First-principles data

Compound & Case & Method & Remark & E$_f$ from the H-passivated site, q = +1 [eV] & E$_f$ from the H-passivated site, q = 0 [eV] & E$_f$ from the H-passivated site, q = -1 [eV] \\
\hline
a Si dangling bond (backed by three O) near the interface of nitrided SiO2 on Si(001) & 5.9 Å into the amorphous SiO2 from interface 1, Fermi level at the VBM of Si, against H2 molecules & HISS & one site in one model; not checked against measurements & 1.55 & 1.93 & 4.17 \\
a Si dangling bond (backed by three C) near the interface of nitrided SiO2 on the polar faces of 4H-SiC & 0.7 Å into the 4H-SiC from interface 1, the Si face, (0001), of 4H-SiC against nitrided SiO2, Fermi level at the VBM of 4H-SiC, against H2 molecules & HISS & one site in one model; not checked against measurements & -0.15 & 1.66 & 4.97 \\